{"formula": "Ti2VS2Se4", "sg": "#156", "xc": "DFT-LDA", "electronic density of states near the Fermi level (within about 0.2 eV) [states/eV per atom]": 0.455, "spin polarization near EF [%]": 5.44, "largest local spin magnetic moment μ_spin [Bohr magnetons]": 0.714}
{"formula": "alpha-quartz silicon dioxide", "sg": "#154", "xc": "GGA-PBEsol", "energy per atom referenced to the Pna21 structure [meV atom⁻¹]": 2.85}